First-principles data

According to r2SCAN, Pd5GeBi [P4/mmm] has a permittivity at 633 nm (ε1) of -7.2 and a permittivity at 633 nm (ε2) of 22. At the r2SCAN level, TiMoB [Cmcm, no. 63] shows a permittivity at 633 nm (ε1) of 2.3 and a permittivity at 633 nm (ε2) of 28.